crystal  symmetry  case  functional  remark  result
orthorhombic Rb2AgBr3  Pnma  Hg_Ag center, 1 in 8  HSE06  doubtful: it includes the strain energy of another functional's geometry  substitution energy 1.22 eV
trigonal SrAl2Ge2O8  P-3  Ga_Ge center, 25% Ga  PBEsol  -  calculated widest gap near the Fermi level 3.606 eV; calculated gap between filled and empty levels 0.000 eV
rhombohedral NiAgF2 (11-20) surface  R-3m  8.7 Å film  HSE06  -  work function 3.38 eV
tetragonal Ti6CON  P42nm  -  MACE-MPA-0 (machine-learned potential)  -  shear modulus (Hill average) 100.8 GPa; Young's modulus (Hill average) 259.8 GPa; highest zone-centre vibration of the computed cell 605.9 cm⁻¹; Poisson's ratio (Hill average) 0.288
orthorhombic Ag6Au2Al  Immm  -  PBEsol  -  volume 16.5 Å³/atom
trigonal Sn2As2Te5  P-3m1  I_Te center (next to 3 As), 1 in 20  HSE06  doubtful: it includes the strain energy of another functional's geometry  substitution energy 0.44 eV
monoclinic SrAg7Zn5  C2  v_Ag^{0} center (next to 7 Ag, 1 Sr and 6 Zn), 26-atom cell, from the pure elements  PBEsol  -  formation energy 0.97 eV
hexagonal Cr5Ge3C  P63/mcm  -  PBEsol  -  formation energy -0.09 eV/atom
orthorhombic Sr2Mg5Ag5  Pmmm  -  SevenNet-0 (machine-learned potential)  -  volume 23.8 Å³/atom
trigonal HfZrC (11-20) surface  P3m1  4.9 Å film  PBEsol  -  surface energy 2.52 J/m2
triclinic Pb6SSe2Te3  P1  As_Te center (site 2 of 3), 1 in 6  PBEsol  -  lattice constant a 4.358 Å; lattice constant b 7.564 Å; lattice constant c 11.62 Å; mean distance from the doped site to its 6 nearest neighbours 2.980 Å; change in volume per atom -2.726 %
tetragonal La2Ag4AlCdIn2  P4mm  -  r2SCAN  doubtful  lattice constant c 11.10 Å
D022 titanium trialuminide  -  Co_Al center (site 1 of 2), 1 in 27  r2SCAN  -  density of states within about 0.4 eV of the Fermi level 0.487 states/eV per atom; spin polarisation near the Fermi level -2.83 %; net spin moment of the cell 3.013 μB; largest spin moment on one atom 2.067 μB
tetragonal TaNbW6  P4/mmm  v_W^{0} center (site 1 of 3), 32-atom cell  r²SCAN+SOC  -  density of states within about 0.4 eV of the Fermi level 0.543 states/eV per atom
tetragonal TiFe2Co5 (100) surface  I4/mmm  5.8 Å film  PBEsol  doubtful  density of states within about 0.2 eV of the Fermi level 1.022 states/eV per atom; spin polarisation near the Fermi level -59.23 %; largest spin moment on one atom 2.884 μB
tetragonal TaIr4Al5  P4/mmm  -  PBEsol  -  bulk modulus 222 GPa